DFT results

Task: estimate the LDA (CP2K, on a learned potential's structure) result for the Ru (20-21) grain boundary.
Answer: resistance-area product 0.5037 fΩ m²